| formula | symmetry | theory | density of states within about 0.4 eV of the Fermi level [states/eV per atom] |
|---|---|---|---|
| BaCu2GaSe4 | I-42m, #121 | HISS | 0.309 |
| ScCu2Al3 | P6/mmm, #191 | revTPSS | 0.305 |